crystal & symmetry & functional & volume [Å³ per atom] \\
\hline
cobalt gallium selenide CoGa$_{2}$Se$_{3}$ & No. 12 & r2SCAN+rVV10 & 21.9 \\